First-principles data

Formula, Space group, System, Method, Remark, Change in rigid work of separation per H atom relative to the pure crystal [eV], Maximum traction under rigid separation (estimated at the r2SCAN peak-traction opening) [GPa], "Relative change in peak traction compared with the pure crystal, estimated at the r2SCAN peak opening [%]"
HfO2, P21/c, "cleavage through a sheet of interstitial H in the (-111) plane, baddeleyite structure, axes a < b < c, β = 100°, 4.57 H per nm² or 2 per primitive cell of the plane, neutral cell, cut between atomic planes 0.67 Å apart, with O outermost on both sides", r2SCAN+rVV10 on r2SCAN geometries, not checked against measurements, -0.43, 27.2, -10.1